Simulation summary

Q: What does DFT-HSE06 give for K2LiAlH6 (#225) (+1.6% equibiaxial strain in (001))?
A: The computed Eg^dir is 3.894 eV.

Q: What does DD-RSH-CAM give for RbBiS2 (#160)?
A: The computed Eg^dir is 2.571 eV.

Task: estimate the HISS result for BiMoN3 (#63).
Answer: computed Eg^dir 2.342 eV

Task: estimate the DFT-HSE06 result for LuCuO2 (#194) (-1.5% equibiaxial strain in (10-10)).
Answer: computed Eg^dir 4.069 eV

Task: estimate the RS-DDH result for fergusonite lutetium niobate (#15).
Answer: computed Eg^dir 5.809 eV

Task: estimate the DFT-PBEsol result for HZnOF (Pnma) (+3% shear strain between [100] and [010]).
Answer: computed Eg^dir 2.611 eV

Q: What does DFT-r2SCAN give for Rb2TlInO4 (#10) (+1% equibiaxial strain in (010))?
A: The computed Eg^dir is 1.801 eV.

Task: estimate the DFT (LDA) result for CsRbAuI (#216).
Answer: computed Eg^dir 2.914 eV

Q: What does DFT-HSE06 give for CsKHgO2 (I4mm)?
A: The computed Eg^dir is 3.520 eV.

Q: What does PBEsol0 give for MgHg3SSe2Te (#8)?
A: The computed Eg^dir is 1.282 eV.

Task: estimate the DD-PBE0 result for A-type lanthanum oxide.
Answer: computed Eg^dir 5.840 eV
In the lab, La2O3 (C-form, Ia-3) shows an optical gap of 5.6 eV (film, onset of strong absorption, UV absorption edge).

Q: What does DFT-HSE06 give for In2Ga2AlN5 (R3m)?
A: The computed Eg^dir is 1.649 eV and the hole effective mass mh* harmonically averaged over directions is 0.467 m0.

Q: What does HISS give for Mo2SSe2Te (#6) (+2% equibiaxial strain in (001))?
A: The computed Eg^dir is 1.730 eV.

Task: estimate the B1WC result for ZnHgTe2 (#156).
Answer: computed Eg^dir 0.926 eV

Q: What does B3PW91 give for Ca2GeS3 (P-3m1)?
A: The computed Eg^dir is 2.991 eV.

Q: What does DFT-HSE06 give for AlBN2 (#156) (P = 6 GPa)?
A: The computed Eg^dir is 6.790 eV.